With r2SCAN meta-GGA, we obtain for SrIr$_{2}$GeAs (I4mm) a shear modulus G of 41.9 GPa, a Young modulus of 107 GPa, a Poisson coefficient of 0.28, a calculated density of 10.3 g cm⁻³, a bulk modulus of 63.8 GPa and a universal anisotropy index A^U of 2.6.